Crystal, Space group, System, Theory, Remark, Result
boron monoselenide (BSe), "R-3m, No. 166", "free-standing 2D crystal, 4 layers thick", HSE06+D3(BJ), -, absorbed-to-incident intensity ratio I_abs/I_0 at 589 nm (free-standing film) 0.000 %; absorbed-to-incident intensity ratio I_abs/I_0 at 193 nm (free-standing film) 45.89 %
tetrataenite (FeNi), -, "vanadium-on-iron substitution, on 1 of 16 sublattice sites", GGA-PBEsol, doubtful, substitution energy -0.54 eV
ClSbSe, "P2_1/m, No. 11", -, rVV10, -, computed bandgap energy 0.69 eV
PS2Y3, "P-3m1, No. 164", "neutral P_i center, supercell size: 24 atoms", GGA-PBEsol, -, density of electronic states g(E) within roughly 0.4 eV on either side of the Fermi level 0.261 states/eV per atom
C2Co3O10Se2, "C2/m, No. 12", "Fe_Co center (site 1 of 2), on 1 of 6 sublattice sites", vdW-DF2, -, cell spin magnetic moment 19 μ_B; maximum spin magnetic moment on a single atom 3.589 μ_B
CGe4Sn3, "P3m1, No. 156", "neutral V_Sn center (site 1 of 3), supercell size: 32 atoms", OFR2, -, density of electronic states g(E) within roughly 0.4 eV on either side of the Fermi level 0.217 states/eV per atom
Br2Cl2Cs2Pt, "Pmm2, No. 25", "Te_Br center, on 1 of 8 sublattice sites", GGA-PBEsol, -, cell spin magnetic moment 1 μ_B; maximum spin magnetic moment on a single atom 0.320 μ_B
Cs3PoSe, "P-6, No. 174", "As_Po center (site 2 of 2), on 1 of 6 sublattice sites", r²SCAN, -, cell spin magnetic moment 1 μ_B
D019 InTi3, -, "(10-10) surface plane, 5.1 Å slab", v2-sregTM, -, computed bandgap energy 0.00 eV
Au3F8, "P2_1/c, No. 14", -, r²SCAN, -, density of electronic states g(E) within roughly 0.4 eV on either side of the Fermi level 0.255 states/eV per atom
GeMg2Sc, "P4/mmm, No. 123", "neutral Mg_Ge center, supercell size: 32 atoms", r²SCAN, -, density of electronic states g(E) within roughly 0.4 eV on either side of the Fermi level 0.372 states/eV per atom
Ag5Mg4Sn, "P4/mmm, No. 123", "(1 1 0) surface plane, 4.8 Å slab", r²SCAN, -, density of electronic states g(E) within roughly 0.2 eV on either side of the Fermi level 0.359 states/eV per atom
Cu12NbTi2, "I4/m, No. 87", -, r2SCAN+rVV10, doubtful: it includes the strain energy of another functional's geometry, formation energy -0.01 eV/atom
Cr3Si-type Mo3Pt, -, "Pb_Pt center, on 1 of 8 sublattice sites", r²SCAN, -, density of electronic states g(E) within roughly 0.4 eV on either side of the Fermi level 0.926 states/eV per atom
GeOSe2Sr, "P2_12_12_1, No. 19", "(1 0 0) surface plane, 9.3 Å slab", GGA-PBEsol, -, specific surface energy 0.53 J/m2
Co2Rh3Ru, "P3m1, No. 156", "(11-20) surface plane, 7.9 Å slab", r²SCAN, -, vacuum work function 4.43 eV